When a lead atom occupying a chromium lattice site in Cr2 F8 Li1 Na1 (Immm) (substituted fraction x = 1/6) is calculated with DFT (r2SCAN) (remark: doubtful: it includes the strain energy of another functional's geometry), the ΔE_sub is 4.1 eV.

We ran DFT (PBEsol) on a tellurium atom occupying an antimony lattice site in As1 Ir2 S2 Sb1 (P21) (substituted fraction x = 1/4) and found that its ΔE_sub is 1.0 eV.

We ran DFT (PBEsol) on P substituting for C (site 2 of 3) in Ti8C5 (R-3m) (1 in 10) and found that its ΔE_sub is 0.2 eV.

When a niobium atom occupying a hafnium lattice site (site 1 of 2) in D024 HfPt3 (substituted fraction x = 1/8) is calculated with DFT (r2SCAN), the ΔE_sub is 2.2 eV.

When a selenium atom occupying a tellurium lattice site (next to 4 Zn) in Mg1 Te3 Zn2 (P3m1) (substituted fraction x = 1/12) is calculated with PET-OMAD-S (machine-learned potential), the ΔE_sub is -0.3 eV.

When a nitrogen atom occupying an oxygen lattice site (site 2 of 3) in Ir3 O8 Rh1 (Cmmm) (substituted fraction x = 1/16) is calculated with DFT (PBE) (remark: doubtful: it includes the strain energy of another functional's geometry), the ΔE_sub is 1.7 eV.

When an antimony atom occupying a tin lattice site (site 1 of 2) in ordered Sn0.5Si0.5C (P3m1) (substituted fraction x = 1/8) is calculated with DFT (PBE), the ΔE_sub is 1.6 eV.

When an iodine atom occupying a selenium lattice site in a sheet of ordered AlSe0.5S0.5 (substituted fraction x = 1/9) is calculated with TPSS (remark: doubtful: it includes the strain energy of another functional's geometry), the ΔE_sub is 2.0 eV.

When a silicon atom occupying a carbon lattice site in C2 Ca1 Cd1 O6 (R-3) (substituted fraction x = 1/8) is calculated with DFT (PBEsol), the ΔE_sub is -2.0 eV.

When a gallium atom occupying a tin lattice site in α-SnO (substituted fraction x = 1/16) is calculated with MACE-MPA-0 (machine-learned potential) (remark: doubtful: it includes the strain energy of another functional's geometry), the ΔE_sub is 0.6 eV.

When a gallium atom occupying a germanium lattice site (site 2 of 6) in ordered Ge0.75Si0.25 (P3m1) (substituted fraction x = 1/24) is calculated with DFT (LDA), the ΔE_sub is 0.3 eV.

When a tungsten atom occupying a molybdenum lattice site in Mo1 Si4 Ti1 (F222) (substituted fraction x = 1/6) is calculated with DFT (LDA) (remark: doubtful: it includes the strain energy of another functional's geometry), the ΔE_sub is 0.5 eV.